Crystal	Symmetry	Functional	Result
FrLaTe3Zn	No. 63	r2SCAN+rVV10	Vzz at the Zn nucleus -3.44 ×10²¹ V/m²; Zn-site field-gradient asymmetry parameter 0.31; magnitude of CQ(Zn) 10.2 MHz; highest-frequency Zn NQR line 2.99 MHz
As2HfP2Ti3	No. 156	DFT (r2SCAN)	Vzz at the Hf nucleus -6.05 ×10²¹ V/m²; Hf-site field-gradient asymmetry parameter 0.00; magnitude of CQ(Hf) 493 MHz; highest-frequency Hf NQR line 106 MHz
Cl5Cs2LiSr	No. 36	r2SCAN+rVV10	Vzz at the Li nucleus 0.106 ×10²¹ V/m²; Li-site field-gradient asymmetry parameter 0.45; magnitude of CQ(Li) 0.103 MHz; highest-frequency Li NQR line 0.053 MHz; Vzz at the Sr nucleus 4.15 ×10²¹ V/m²; Sr-site field-gradient asymmetry parameter 0.64
FrHgSbTe3	No. 11	r2SCAN+rVV10	Vzz at the Fr nucleus -8.11 ×10²¹ V/m²; Fr-site field-gradient asymmetry parameter 0.51; Vzz at the Sb nucleus -9.31 ×10²¹ V/m²; Sb-site field-gradient asymmetry parameter 0.16; magnitude of CQ(Sb) 122 MHz; highest-frequency Sb NQR line 36.5 MHz
CeFe2H6Hf	No. 166	DFT (r2SCAN)	Vzz at the Hf nucleus 16.4 ×10²¹ V/m²; Hf-site field-gradient asymmetry parameter 0.00; magnitude of CQ(Hf) 1340 MHz; highest-frequency Hf NQR line 287 MHz; Vzz at the Fe nucleus 5.85 ×10²¹ V/m²; Fe-site field-gradient asymmetry parameter 0.00
CuPd12Sc3	No. 123	DFT (r2SCAN)	Vzz at the Cu nucleus -0.49 ×10²¹ V/m²; Cu-site field-gradient asymmetry parameter 0.00; magnitude of CQ(Cu) 2.58 MHz; highest-frequency Cu NQR line 1.29 MHz
Sb(CH3)(N3)2	No. 2	r2SCAN+rVV10	Vzz at the Sb nucleus -71.9 ×10²¹ V/m²; Sb-site field-gradient asymmetry parameter 0.20; magnitude of CQ(Sb) 944 MHz; highest-frequency Sb NQR line 281 MHz; Vzz at the C nucleus 0.87 ×10²¹ V/m²; C-site field-gradient asymmetry parameter 0.26
Cs2F4Pd	No. 123	DFT (r2SCAN)	Vzz at the Cs nucleus 6.32 ×10²¹ V/m²; Cs-site field-gradient asymmetry parameter 0.20; magnitude of CQ(Cs) 0.524 MHz; highest-frequency Cs NQR line 0.112 MHz; Vzz at the F nucleus 14.7 ×10²¹ V/m²; F-site field-gradient asymmetry parameter 0.06
Fr2SeI4	I4/mmm	r2SCAN+rVV10	Vzz at the Fr nucleus -6.79 ×10²¹ V/m²; Fr-site field-gradient asymmetry parameter 0.00; Vzz at the Se nucleus -89.4 ×10²¹ V/m²; Se-site field-gradient asymmetry parameter 0.00; Vzz at the I nucleus 59.4 ×10²¹ V/m²; I-site field-gradient asymmetry parameter 0.04
Ba2MgBiAs	Cmc21	r2SCAN+rVV10	Vzz at the Mg nucleus -1.14 ×10²¹ V/m²; Mg-site field-gradient asymmetry parameter 0.42; magnitude of CQ(Mg) 5.50 MHz; highest-frequency Mg NQR line 1.60 MHz; Vzz at the Bi nucleus -37.6 ×10²¹ V/m²; Bi-site field-gradient asymmetry parameter 0.56
AsSbZr2	No. 160	DFT (r2SCAN)	Vzz at the Sb nucleus -1.70 ×10²¹ V/m²; Sb-site field-gradient asymmetry parameter 0.00; magnitude of CQ(Sb) 22.4 MHz; highest-frequency Sb NQR line 6.71 MHz; Vzz at the As nucleus 2.64 ×10²¹ V/m²; As-site field-gradient asymmetry parameter 0.00
Ni2Y4Zn5	No. 10	DFT (r2SCAN)	Vzz at the Ni nucleus 6.69 ×10²¹ V/m²; Ni-site field-gradient asymmetry parameter 0.20; magnitude of CQ(Ni) 26.2 MHz; highest-frequency Ni NQR line 13.2 MHz